According to HSE06, Ag2CdSnSe2Te2 in Fmm2, no. 42 has a calculated band gap of 0.42 eV.
At the PBEsol level, Ba2OsP2 in I4/mmm (at 2 GPa) shows a calculated band gap of 0.00 eV.
At the TM level, Pt2Al3 in P-3m1 (+0.75% shear strain between [0001] and [1-100]) shows a calculated band gap of 0.00 eV.
According to PBEsol, MgZn7S7Se in P3m1, no. 156 (in the unit cell of CdZn7S7Se) has a calculated band gap of 1.59 eV.
According to RS-DDH, C14H14N4O6 in P-1 has a calculated band gap of 5.19 eV.
According to HISS, In4AlN3Sb2 in Cm has a calculated band gap of 0.00 eV.
At the PBEsol+DMFT level, FePt5 in C2/m, no. 12 shows a calculated band gap of 0.00 eV.
According to HSE06+D3, SiH3Cl in Cmc2_1, no. 36 has a calculated band gap of 6.86 eV.